Si nitride Si-N bond cleavage by OH⁻ (Si(NH2)2F-NHSiH3 cluster, aqueous phase), 1 further explicit water, etchant at 1 mol/L, associative path
functional: ωB97M-V/C-PCM//B3LYP-D4
remark: this method missed its lab check; the change with temperature is unreliable; with so few waters the separated reactants lie too high, so the etchant seems too reactive; ωB97M-V's Si-N barriers are far below those from measured etch rates
log10 of the Eyring rate constant per bond (s⁻¹) at 80 °C and 1 M etchant: 5.4

nitrogen in place of oxygen in a stack of (010)-oriented monoclinic HfO2 between (110)-oriented molybdenum electrodes with 5.6 additional oxygen atoms per square nanometer, in the m-HfO2 dielectric, 4.5 Å from the terminating plane of the electrode at interface 1, first shell of 3 Hf, density per area 9.4×10¹³ cm⁻²
functional: r2SCAN meta-GGA
remark: one site in one model; not checked against measurements
defect formation energy at the electrode Fermi level, referenced to N2 and O2 molecules: 3.58 eV

Si(111) capped by a monolayer of Br, one on each topmost Si, etch step (*Si)3SiBr + HBr(g) → (*Si)2SiBr2 + *SiH (HBr breaking the Si-Si back bond), 1.15 nm^2 surface supercell
functional: rev-vdW-DF2//r2SCAN+rVV10
remark: r2SCAN+rVV10 missed its lab check on barriers; a lower path may exist
activation energy Ea, referenced to the adsorbed state: 3.80 eV
TS energy relative to separated reactants: 3.62 eV
Ea,rev: 1.29 eV
maximum energy climb along the reaction path, from any state to a later one: 3.80 eV

amorphous Al2O3 with 7.2×10¹⁴ OH/cm², reaction O-H* + MoOF4 → O-MoOF3* + HF at a full inhibitor layer of aniline (bound by aniline + OH* → C6H6N* + H2O; 4.5 per nm²), simulation cell cross-section 1.11 nm²
functional: optB88-vdW//r2SCAN+rVV10
remark: not checked against measurements; includes a rearrangement of the surface; one patch of a glass that a learned potential made; other bonds change too; the slab has a lower form
ΔE_rxn (separated reactants → separated products): -0.17 eV

gaseous HfCl4(NH3), name: amminetetrachlorohafnium
functional: binary-encounter-Bethe (BEB) theory on Hartree-Fock orbitals with an ωB97M-V threshold
remark: not checked against measurements; Hartree-Fock's electronic state may differ from DFT's
electron-impact total ionization cross section (TICS) at 100 eV: 18.0 Å²
electron-impact total ionization cross section (TICS) at 200 eV: 14.1 Å²
electron-impact total ionization cross section (TICS) at 500 eV: 8.18 Å²
electron-impact total ionization cross section (TICS) at 1000 eV: 4.93 Å²

amorphous SiBCN with 8 at.% H (Si28B24N54C8H10 model), reaction Si-C + NH3 → Si-NH2 + H-C of one molecule with one Si-C bond, one bond chosen as representative, 1.88 Å long, coordination 3 N + 1 C at the attacked Si and 1 B + 3 Si at the leaving C, angles to the bond at that C 77°, 99°, 115°
functional: PBE0-D3(BJ) on r2SCAN+rVV10 geometries
remark: the glass is a bond-switching model; this glass's gap and easiest reactions may be those of defects; the highest of 2 saddles; the H passes by way of another atom; a higher saddle may lie on the way; the search may have missed a lower form
theoretical Eg (Γ point, TS): 4.16 eV

P21/c monoclinic phase of Hf0.5Zr0.5O2 with Ga dopants on 3.12% of cation sites and Ta co-dopants on 3.12%, σ = 0, single SQS configuration, Hf15Zr15GaTaO64
functional: r2SCAN+rVV10
effective coordination number of Ta: 6.5
average length of bonds to Ta: 2.040 Å
effective coordination number of O: 3.4
average length of bonds to O: 2.126 Å

Mo(111) with adsorbed MoCl4
functional: optB88-vdW//rev-vdW-DF2
remark: the same calculation in rev-vdW-DF2 missed its lab check on binding energies; some starts fell apart, so it may be short-lived
harmonic Gibbs free energy of adsorption at 10 Pa and 200 °C: -4.23 eV
harmonic Gibbs free energy of adsorption at 10 Pa and 300 °C: -3.95 eV
harmonic Gibbs free energy of adsorption at 10 Pa and 400 °C: -3.66 eV

gaseous CrO2F, name: fluorodioxochromium
functional: ωB97M-V without VV10//ωB97X-D3(BJ)
dipole moment μ: 0.83 D

polar orthorhombic (Pca21) HfO2, (001) film at -3% biaxial strain, uniform polarization reversal through the tetragonal structure
functional: r2SCAN+rVV10
remark: not checked against measurements
ΔEsw (switching barrier): 93.1 meV per formula unit
Ps along c (ΔP/2): 63.7 μC cm⁻²

bare W(110), Cl atom (in Cl3W; bonded to W, and to W of the surface) of reacted WCl5 (split into Cl3W (on W) and 2 × Cl (on W)), coverage 0.88 per nm²
functional: r2SCAN+rVV10
remark: other products may be lower
Cl–W bond length: 2.35 Å
chlorine–tungsten bond distance to the surface: 2.52 Å
height above the topmost non-hydrogen atom of the adsorbate-free surface: 2.6 Å

gas-phase dissociative electron attachment e⁻ + AlMe2(NHMe) → AlMe2 + NHMe⁻
functional: B2GP-PLYP-D3(BJ)//ωB97X-D3(BJ)
remark: not checked against measurements
0 K thermochemical threshold energy: 3.97 eV

Pd2Si (P-62m), free-standing 1.12 nm thick (10-10) film, 14 atomic layers, both faces Pd-terminated and cut 0.34 Å above the next Si layer, 300 K, current along [0001]
functional: r2SCAN meta-GGA
remark: not checked against measurements
ballistic Landauer conductance per width: 5.12 G₀/nm
specific ballistic conductance Gb/A: 0.354 ×10¹⁵ S/m²
(G_bal/A)/(G_bal/A)_bulk: 0.754
fraction of bulk conductivity at the same constant scattering time: 0.535

an isolated pair of neutral W and Tl atoms, lowest electronic state found, head-on collision, by centre-of-mass energy
functional: scalar-relativistic Hartree-Fock
remark: not checked against measurements; lacks spin-orbit coupling, which matters here
turning-point distance for a collision energy of 1 eV: 2.422 Å
turning-point distance for a collision energy of 3 eV: 2.201 Å
turning-point distance for a collision energy of 10 eV: 1.910 Å
turning-point distance for a collision energy of 30 eV: 1.615 Å
turning-point distance for a collision energy of 100 eV: 1.295 Å

gas-phase reaction GeCl3(NiPr2) → GeCl3(NHiPr) + propene
functional: transition-state theory on PBE0-D3(BJ)
remark: not checked against measurements
log10 of the first-order rate coefficient at the high-pressure limit, in s⁻¹, at 200 °C: -15.9
log10 of the first-order rate coefficient at the high-pressure limit, in s⁻¹, at 300 °C: -10.7
log10 of the first-order rate coefficient at the high-pressure limit, in s⁻¹, at 400 °C: -7.1

ferroelectric lithium tantalate (No. 161), W_i defect, at the chemical-potential limit giving the lowest formation energy, Δμ(W) = 0 eV (elemental reference)
functional: r2SCAN with HSE06 band edges
remark: a lower state may be missing; not checked against measurements
ΔEf(q = +1) with the Fermi energy at the VBM: 0.41 eV
ΔEf(q = 0) with the Fermi energy at the VBM: 4.97 eV

4H-silicon carbide, (H_i–O_i) defect complex, 4H polytype, charge 0, spin 1/2, about C1 symmetry, nucleus: Si with 4 C at 1.87 to 1.90 Å, 2.75 Å from the atom with the most spin
functional: r2SCAN on HSE06 geometries
remark: this charge is never the stable one; the isotropic part lacks core polarization
A_iso(²⁹Si): 3.17 MHz
²⁹Si anisotropic hyperfine parameter b (with A∥ = a + 2b): -2.29 MHz

IGZO (InGaZnO4) (No. 10), (Ga_Zn–Zn_Ga) defect complex, Ga and Zn ordered in rows, charge +1, spin 1/2, about C1 symmetry, nucleus: Ga with 4 O at 1.86 to 1.90 Å, part of the defect, 4.17 Å from the atom with the most spin
functional: PBEsol on HSE06 geometries
⁶⁹Ga quadrupolar coupling constant CQ: 10.1 MHz
Voronoi spin population of the atom: 0.000 electrons

reaction Rh(CO)(PF3)(g) + e⁻ → Rh(PF3)(g) + CO⁺(g) + 2e⁻
functional: r2SCAN-D4//ωB97X-D3(BJ)
remark: not checked against measurements
0 K thermochemical threshold energy: 15.75 eV

two-atom system of uncharged Tc and Lu in free space, ΔE = E_pair − ΣE_atom, lowest electronic state identified
functional: scalar-relativistic ωB97M-V
remark: not checked against measurements
interaction energy at a separation of 0.8 Å: 588.9 eV
interaction energy at a separation of 0.9 Å: 345.9 eV
interaction energy at a separation of 1 Å: 205.0 eV
interaction energy at a separation of 1.1 Å: 122.8 eV
interaction energy at a separation of 1.2 Å: 73.79 eV
interaction energy at a separation of 1.3 Å: 43.93 eV

polar orthorhombic (Pca21) ZrO2 with Sn on 3.12% of the cation sites and uncompensated vacancies on 3.12% of the O sites, stress-free, one quasi-random Zr31SnO62 cell, single domain, axis 1 the long one and 3 along the polarization as counted from fluorite
functional: r2SCAN meta-GGA
remark: not checked against measurements
elastic stiffness constant C11: 322 GPa
elastic stiffness constant C22: 353 GPa
elastic stiffness constant C33: 348 GPa
elastic stiffness constant C23: 115 GPa
elastic stiffness constant C13: 93 GPa
elastic stiffness constant C12: 121 GPa

fluorinated anatase TiO2(101) at 10.3 F/nm², reaction Ti(CH3)4* → Ti vacancy + Ti(CH3)4(g) at a top Ti atom (originally bonded to 4 O and 2 F), 1.16 nm^2 surface supercell
functional: r2SCAN+rVV10
remark: not checked against measurements; a state may be metastable
energy change on desorption of the etch product: 1.96 eV

reaction TiBr4(gas) + 2 SiH4(gas) ⟶ TiSi2(solid) + 2 H2(gas) + 4 HBr(gas)
functional: r2SCAN+rVV10//rev-vdW-DF2
remark: this method missed its lab check, putting depositions too far uphill
ZPE-uncorrected reaction energy (electronic energies only): 3.13 eV
Gibbs free energy change at 200 °C for gaseous reactants and products each at 1 bar: 1.35 eV
Gibbs free energy change at 300 °C for gaseous reactants and products each at 1 bar: 1.01 eV
Gibbs free energy change at 400 °C for gaseous reactants and products each at 1 bar: 0.66 eV

β-Si3N4(0001) with 6.0 F and 6.0 NH per nm², after adsorbing 5.3 HF per nm², 1.50 nm² cell
functional: r2SCAN+rVV10
remark: a rebuilt layer, which a real surface needn't reach
vacuum potential energy step change from the unmodified surface, relative to the deep-slab potential: -0.22 eV